DFT results

1. H elimination from cyclo[CH2CH2CH2CHCHCH]* on Rh(111) to give chd* + H*, chd: 1,3-cyclohexadiene: harmonic transition-state theory on optB88-vdW//rev-vdW-DF2 (remark: the same calculation in rev-vdW-DF2 missed its lab check on barriers) log10 of the forward rate coefficient in s⁻¹ at 200 °C 7.7, log10 of the forward rate coefficient in s⁻¹ at 300 °C 8.6, log10 of the forward rate coefficient in s⁻¹ at 400 °C 9.3, log10 of the reverse rate coefficient in s⁻¹ per surface site at 300 °C, for unit coverages of the reacting species 6.6